rev-vdW-DF2 run on reaction Ti(N(CH3)2)2Cl2* + H* → Ti(N(CH3)2)Cl2* + HN(CH3)2* on Si-terminated C49-TiSi2(021) (axes a < c < b) finished: length of the breaking Ti-N bond in the transition state = 3.01 Å, N-H separation at the saddle point for the nascent bond = 1.31 Å, imaginary frequency of the transition state (magnitude, rigid slab) = 1280 cm^-1, q_ads(TS), net Bader charge = -0.98 e, zero-point energy contribution to the forward activation barrier = -0.04 eV